First-principles data

Hf2TiZrN4 [No. 10]
functional: HSE03
mean atomic volume: 11.2 Å³/atom

Y4S [No. 166]
functional: r²SCAN+SOC
mean atomic volume: 29.5 Å³/atom